r²SCAN run on monoclinic Mg3TeO6 (space group P21/c, #14) finished: formation energy = -2.29 eV/atom
r2SCAN+rVV10 run on tetragonal Zr2Nb2Pt (space group I4/mmm, #139) finished: formation energy = -0.48 eV/atom
HSE run on triclinic La8HoSc7O24 (space group P-1, #2), spin-paired calculation finished: formation energy = -3.66 eV/atom
r²SCAN run on orthorhombic Zn3(BO3)(PO4) (space group Pna21, #33) finished: formation energy = -2.11 eV/atom
HSE run on cubic Si53B (space group F-43m, #216) finished: formation energy = 0.02 eV/atom
r²SCAN run on orthorhombic SrMgSi (space group Pnma, #62) finished: formation energy = -0.47 eV/atom
HSEsol run on BiIn8Ga16Al7O48 (space group C2) finished: formation energy = -2.15 eV/atom
r²SCAN run on rhombohedral Cd5Se4S (space group R3m, #160) finished: formation energy = -0.77 eV/atom